Formula  Case  Theory  Remark  Hf Bader charge (core-hole state, incl. hole charge) [e]
hydroxylated monoclinic HfO2(-111), with 2.3 terminal OH and 2.3 bridging OH per nm²  surface Hf atom (bonded to 6 O, and to C of the adsorbate; 1.6 Å below the adsorbate-free surface's top heavy atom) beside intact adsorbed RuCp2, coverage 0.76 per nm²  r²SCAN on r²SCAN+rVV10 geometries  less sure, as electrons probably drifted into a level that the hole pulls down  2.75